Calculated properties

compound & space group & case & functional & remark & result \\
\hline
am-SiO2 with a surface OH concentration of 4.1 per nm² & - & C atom (in C6H16N2Zr; bonded to 3 H and C; one of 2 alike) of the adsorbed product of the step O-H* + O-Zr(NEtMe)3* → (O)2Zr(NEtMe)2* + HNEtMe (earlier: Zr(NEtMe)4 binds at O-H and loses NEtMe as HNEtMe), coverage 0.69 per nm² & r2SCAN ΔSCF on r2SCAN+rVV10 geometries & not checked against measurements; one small patch, and a learned potential made the glass; the surface is metastable, as it has a lower form; the product may have lower forms & C 1s core-level shift (CLS) relative to C bonded to 3 H and C in gas-phase Zr(NEtMe)4 -0.05 eV; initial-state part of the C 1s shift (relative to C bonded to 3 H and C in gaseous Zr(NEtMe)4) 0.48 eV; final-state (screening) part of the C 1s shift (relative to C bonded to 3 H and C in gaseous Zr(NEtMe)4) -0.53 eV \\
bare Al(111) & - & C atom (in C5H7CuO2; bonded to O and 2 C; one of 2 alike) of the adsorbed product of the step Cu(acac)2 → Cu(acac)* + acac*, coverage 0.91 per nm² & PBEsol ΔSCF on r2SCAN+rVV10 geometries & not checked against measurements; the product may have lower forms; a charge-transfer final state, so the main line may lie higher & C 1s BE shift from C with 4 bonded H neighbors in CH4 vapor (WF of the adsorbate-free surface added) -0.72 eV \\
SiO2/4H-SiC(11-20) interface & - & C atom (bonded to 4 Si at 1.85 to 2.15 Å; 3.0 Å from the defect's centre; 3.8 Å into the 4H-SiC from the interface) at a C vacancy (charge -2; 6.9 Å into the 4H-SiC from the interface) in a stack & HSE06 ΔSCF & atoms' shifts narrowly missed their lab check; one small model of the interface & change in the same atom's C 1s binding energy on introducing the defect -1.49 eV \\
am-HfO2 with a surface OH concentration of 6.7 per nm² & - & C atom (in C4H13HfN2O; bonded to 3 H and N; one of 4 alike) of the adsorbed product of the step O-Hf(NMe2)3* + H2O → O-Hf(NMe2)2(OH)* + HNMe2 (earlier: Hf(NMe2)4 binds at O-H and loses NMe2 as HNMe2), coverage 0.84 per nm² & r2SCAN ΔSCF on r2SCAN+rVV10 geometries & not checked against measurements; one small patch, and a learned potential made the glass; the product may have lower forms & core-level shift of C 1s, referenced to C bonded to 3 H and N in isolated Hf(NMe2)4, mean of 8 such atoms -0.91 eV; initial-state C 1s binding energy shift vs. C bonded to 3 H and N in gas-phase Hf(NMe2)4, mean of 8 such atoms 0.12 eV; relaxation part of the C 1s core-level binding-energy shift relative to C with 3 H and N neighbors in isolated gas-phase tetrakis(dimethylamino)hafnium, averaged over 8 such atoms -1.03 eV \\
hydroxylated α-Al2O3(0001) slab carrying 15.3 bridging OH groups per square nanometer of surface & - & C atom (bonded to 2 H, C and Al; one of 3 alike) of intact adsorbed Al(iBu)3, coverage 0.73 per nm² & HSE06 ΔSCF on r2SCAN+rVV10 geometries & not checked against measurements & core-level C 1s binding-energy shift (relative to C bonded to 2 H, C and Al in gaseous Al(iBu)3) -1.66 eV \\
clean (101)-oriented anatase-type TiO2 surface & - & C atom (bonded to 2 O and C) of intact adsorbed CF3COOH, coverage 0.86 per nm² & r2SCAN ΔSCF on r2SCAN+rVV10 geometries & not checked against measurements; less sure, as electrons probably drifted into a level that the hole pulls down & C 1s XPS chemical shift referenced to the C atom bonded to C and 2 O in the free CF3COOH molecule -1.32 eV; final-state contribution to the C 1s core-level shift relative to C bonded to 2 O and C in gas-phase CF3COOH -1.93 eV \\
Ru(0001) slab with an ordered (2×2) overlayer of O adatoms in threefold hcp positions (¼ monolayer) & - & C atom (bonded to 2 H and 2 C; one of 2 alike) of intact adsorbed (benzene)(1,3-cyclohexadiene)ruthenium, coverage 0.99 per nm² & PBEsol ΔSCF on r2SCAN+rVV10 geometries & not checked against measurements; partly dissociated, with a bond stretched by over 18%; at best metastable, as a reacted form is lower & core-level C 1s binding-energy shift (relative to C bonded to 2 H and 2 C in gaseous Ru(C6H6)(chd), after adding the adsorbate-free surface's work function) 0.07 eV \\
NH2- and NH-covered beta-phase Si3N4(0001) (6.0 and 6.0 per nm², respectively) & - & C atom (in a molecule with no bond to the surface; bonded to 2 H, C and Ru; one of 2 alike) of intact adsorbed (2,4-dimethylpentadienyl)(ethylcyclopentadienyl)ruthenium, coverage 0.67 per nm² & r2SCAN ΔSCF on r2SCAN+rVV10 geometries & not checked against measurements & core-level C 1s binding-energy shift (relative to C bonded to 2 H, C and Ru in gaseous Ru(EtCp)(dmpd)) -0.69 eV; initial-state part of the C 1s shift (relative to C bonded to 2 H, C and Ru in gaseous Ru(EtCp)(dmpd)) 0.07 eV; final-state (screening) part of the C 1s shift (relative to C bonded to 2 H, C and Ru in gaseous Ru(EtCp)(dmpd)) -0.76 eV \\
Cu(100) (clean surface) & - & C atom (in CH3In; bonded to 3 H and In) of reacted InMe3 (split into CH3In (on Cu) and 2 × CH3 (on Cu)), coverage 0.99 per nm² & PBEsol ΔSCF on r2SCAN+rVV10 geometries & not checked against measurements; other products may be lower; a charge-transfer final state, so the main line may lie higher & work-function-corrected C 1s BE shift (adsorbate-free surface Φ added) relative to C coordinated to 3 H and one In in trimethylindium (TMI) vapor -0.85 eV \\
ZrO2(001) (monoclinic, hydroxylated, bridging OH at 7.5 nm⁻²) & - & C atom (in C8H24N4Ta; bonded to 3 H and N; one of 8 alike) of the adsorbed product of the step O-H* + Ta(NMe2)5 → O-Ta(NMe2)4* + HNMe2, coverage 0.93 per nm² & PBEsol ΔSCF on r2SCAN+rVV10 geometries & not checked against measurements; the product may have lower forms & C 1s binding energy shift with respect to C bonded to 3 H and N in gaseous pentakis(dimethylamido)tantalum -0.39 eV \\
Ir(111) (clean surface) & - & C atom (in C11H10Co2O5; bonded to H, C and 2 Co) of the adsorbed product of the step CCTBA → CO* + C11H10Co2O5* (CCTBA dissociates at its Co-C bond), coverage 0.98 per nm² & r2SCAN ΔSCF on r2SCAN+rVV10 geometries & not checked against measurements; the product may have lower forms; a charge-transfer final state, so the main line may lie higher & core-level C 1s binding-energy shift (relative to C bonded to H, C and 2 Co in gaseous CCTBA, after adding the adsorbate-free surface's work function) -1.27 eV; final-state (screening) part of the C 1s shift (relative to C bonded to H, C and 2 Co in gaseous CCTBA, after adding the adsorbate-free surface's work function) -1.96 eV \\
4H-SiC & P63mc & Al on the Si site neighboring P on the C site, 4H polytype, charge 0, on the C site with 4 Si at 1.89 Å and the Si site with 4 C at 1.88 to 1.89 Å, atom: C with 3 Si at 1.85 Å and 1 Al at 1.94 Å, 1.9 Å from the defect & r2SCAN ΔSCF & such values missed their lab check & C 1s BE shift referenced to the same crystallographic site in the pristine host -0.68 eV; C 1s core-level shift with respect to the site-averaged pristine bulk value -0.70 eV; initial-state contribution to the C 1s core-level shift relative to the same site in the perfect crystal -0.69 eV; core-hole screening component of the carbon 1s XPS chemical shift vs. the same crystallographic site in the defect-free crystal 0.01 eV \\